- O vacancy with added 2 F near the interface of orthorhombic Hf0.5Zr0.5O2(100) on amorphous SiO2, located 0.7 Å inside the orthorhombic Hf₀.₅Zr₀.₅O₂ layer from interface 1: HISS (remark: one site in one model; shallow levels aren't counted) stable charge across the gap of orthorhombic Hf0.5Zr0.5O2 0.00 e